First-principles data

[HSE06] B₂Eu₃O₆ (R3̄c), V_B⁰, 44-atom cell, from the pure elements (remark: doubtful: it includes the strain energy of another functional's geometry): E_form = 3.5 eV
[LDA] AuAg₅In₂ intermetallic (Pbam): DOS within ~0.4 eV of EF = 0.290 states/eV per atom
[r2SCAN] IrPSb (010) surface (P2₁/c), 6.2 Å film: E_surf = 1.3 J/m^2
[r²SCAN+rVV10] cadmium mercury oxide (CdHgO₂) (Pmmn): DOS within ~0.4 eV of EF = 0.286 states/eV per atom
[GAM] LiZnSc₄Ni₂ intermetallic (P4/mmm): cell volume per atom = 18 Å3/atom
[HSE06] magnesium molybdenum oxide (Mg₂Mo₃O₈) (P6₃mc), Te_Mg (4-fold site), 1 in 4 (remark: doubtful: this method may have relaxed the cell to another structure than the given one): calculated largest Eg near the Fermi energy = 0.779 eV, calculated HOMO-LUMO gap = 0.000 eV
[PBEsol] TiNi2Cu (Pmmn), (100) surface, 4.2 Å film: E_surf = 2.2 J/m^2
[r2SCAN] beta-Cu₃O₈V₂ (remark: not the ground state): largest local magnetic moment (spin contribution) = 0.677 μB
[GFN1-xTB (tight binding)] SnSi2N4 (P21/m) (remark: doubtful: it relaxed to a cell whose proportions differ from the given one's by over 8%): directional harmonic mean hole mass ⟨1/mh*⟩⁻¹ = 2.927 m0, Hill-averaged shear modulus GH = 54.20 GPa, E_Hill = 139.7 GPa, maximum zone-centre vibrational frequency of the computational cell = 924.1 cm⁻¹, νH = 0.289, hardness (Vickers, empirical estimate) = 8.184 GPa
[r2SCAN] L21 AlCu₂Mn (110) surface, 6.2 Å film: magnetic moment per atom = 1.0 Bohr magnetons per atom
[optB86b-vdW] CI₂Y₂ (P3̄m1), nanosheet, 1 layer: me* = 0.31 m0
[r²SCAN+rVV10] thallium iron sulfide (TlFeS₂) (C2/m), (100) slab, 10.1 Å film (remark: not the ground state; doubtful: this method may have relaxed the cell to another structure than the given one): work function Φ = 4.2 eV